O adsorbed on a Ni/Co/Ni(111) sandwich structure strained by -2.5%
functional: the mean of r2SCAN and BEEF-vdW
adsorption energy ΔE_O at θ = 1/4 ML: -2.06 eV
energy of adsorption of additional oxygen from 1/4 up to 1/2 monolayer coverage: -0.89 eV
differential O adsorption energy from 1/2 to 1 ML: 0.71 eV
ΔE for exchanging the top two layers in the presence of oxygen: -0.083 eV/atom